DFT results

Compound	Symmetry	Method	Result
H2AsPZrO6	P3	r²SCAN+D3(BJ)	harmonic mean of the directional hole effective masses 4.483 m_e; largest normal-mode wavenumber at the simulation cell's Brillouin-zone center 2553 1/cm; energy relative to the composition-weighted average of H2P2ZrO6 and H2As2ZrO6 in their P-3 forms 3.087 meV atom⁻¹
SnHf2SiO8	C2/m	DFT (PBEsol)	harmonic mean of the directional hole effective masses 1.957 m_e; arithmetic mean of the Voigt and Reuss shear moduli 112.6 GPa; E_VRH 288.2 GPa; νH 0.280; longitudinal sound speed in the polycrystalline material 6.861 km s⁻¹
Rb2AuCuSe2	C2/m	DFT (PBEsol)	harmonic mean of the directional hole effective masses 0.381 m_e; arithmetic mean of the Voigt and Reuss shear moduli 6.88 GPa; E_VRH 18.12 GPa; νH 0.317; longitudinal sound speed in the polycrystalline material 2.297 km s⁻¹
B2CS	I-42d	mTASK	harmonic mean of the directional hole effective masses 0.306 m_e
CaZn3SeTe3	R3m	r2SCAN meta-GGA	harmonic mean of the directional hole effective masses 0.386 m_e
MgLaAuP2	P3m1	mBJ	harmonic mean of the directional hole effective masses 0.419 m_e
Na2LiNb3O6	Cm	r²SCAN+D3(BJ)-ATM	harmonic mean of the directional hole effective masses 0.725 m_e
Ca2TeF2	I4/mmm	HLE17	harmonic mean of the directional hole effective masses 0.617 m_e